{"formula": "HfNbMo", "sg": "Amm2", "xc": "r²SCAN", "mean Bader atomic volume of hafnium [Å³]": 16.1, "mean Bader atomic volume of niobium [Å³]": 19.3, "mean Bader atomic volume of molybdenum [Å³]": 21.0}